Calculated properties

Formula	Space group	Case	Functional	Remark	Result
Ag4Cu2Al7In	Pm	close pair	PET-OMAD-S (machine-learned potential)	-	interaction energy of the pair (negative for attraction) -0.028 eV
La3RhPt2In3	P-62m	-	MACE-MPA-0 (machine-learned potential)	-	elastic constant C44 43.44 GPa; Poisson's ratio (Hill average) 0.347; longitudinal speed of sound in a polycrystal 3.515 km/s; transverse speed of sound in a polycrystal 1.701 km/s; elastic Debye temperature 197.1 K
Au3Ga2Al	Pmmn	(001) surface, 10.5 Å film	PBEsol	-	surface energy 0.8 J/m2
(001)-oriented TiV₂O₅ surface	#63	4.9 Å film	PBEsol	-	calculated band gap 0.0 eV
Hf4Zr3C7	Cm	Si substituting for C (site 4 of 7), 1 in 21	HSE06	doubtful: it includes the strain energy of another functional's geometry	substitution energy 2.7 eV
Mg₂BaP₂O₈	#148	-	SevenNet-l3i5 (machine-learned potential)	-	bulk modulus 70 GPa
L12 Ru₃Nb	-	Ir-for-Nb substitution (IrNb), 1 in 8	AM05	doubtful: it includes the strain energy of another functional's geometry	substitution energy 0.7 eV
ZnCu₃Mg₂	#194	Al-for-Zn substitution (AlZn), 1 in 6	HSE06	-	substitution energy -0.4 eV